Calculated properties

crystal, space group, system, method, remark, result
RbCrF6, "R-3, #148", (0001)-plane biaxial strain: -1.2%, HSE, without LO-TO splitting, maximum zone-center phonon frequency (no LO-TO splitting) 684 cm-1
ordered In0.2Ga0.8P0.6As0.4, "I-4m2, #119", -, mBEEF, -, formation energy from the elements -0.40 eV/atom
PbGe3Si, "Imm2, #44", under uniaxial strain of +1.5% in the [010] direction, r²SCAN, -, lattice parameter a 4.124 Å; b-axis lattice constant 4.200 Å; unit-cell parameter c 29.61 Å; ρ 5.871 g/cm3; average distance from each atom to its closest neighbor 2.513 Å; shortest bond length from Ge to its first coordination sphere 2.466 Å
LaSb2O4Cl, "P4/mmm, #123", -, GGA-PBEsol, without LO-TO splitting, maximum zone-center phonon frequency (no LO-TO splitting) 520 cm-1
ordered Sn0.5Ge0.5O, "P4/nmm, #129", -, rVV10, -, volume per atom 16.8 Å³ per atom
ordered Ga0.625Al0.375Te0.125Se0.875, "P3m1, #156", (0001)-plane biaxial strain: -2.25%, HSE06+D3(BJ), without LO-TO splitting, maximum zone-center phonon frequency (no LO-TO splitting) 483 cm-1
Pd2Ag2Zn, "I4/mmm, #139", -, HISS, -, elastic stiffness c33 141.3 GPa; elastic stiffness c44 64.30 GPa; Poisson's ratio from the Hill-averaged bulk and shear moduli 0.329; v_L (polycrystal) 4.127 km s⁻¹; polycrystalline shear wave velocity 2.083 km s⁻¹; Debye temperature from elastic wave velocities 277.8 K
Nb2RuAl3, P63/mmc, -, MS1, -, electronic density of states near the Fermi level (within about 0.4 eV) 0.637 states/eV per atom
ScBiO3, "Cc, #9", (001)-plane biaxial strain: -3%, r²SCAN, -, strain-induced change in total energy 13.57 meV atom⁻¹; mean in-plane normal stress in the tension-positive convention -5.496 GPa
SiGe4C, "Cm, #8", -, r²SCAN, -, volume per atom 18.3 Å³ per atom
MgScTa, "P3m1, #156", -, r²SCAN, -, electronic density of states near the Fermi level (within about 0.2 eV) 0.486 states/eV per atom; ⟨v_F⟩ 3.252 10⁵ m/s; ħω_p (directional average) 2.954 eV; basal-plane Drude plasma energy ħω_p 3.483 eV; intraband plasma energy for polarisation parallel to the c axis 1.384 eV; ρ_0λ averaged over transport directions 25.21 10⁻¹⁶ Ω m²
Al2TeSe4, I4/m, +2% biaxial strain in the (001) plane, GGA-PBEsol, without LO-TO splitting, maximum zone-center phonon frequency (no LO-TO splitting) 406 cm-1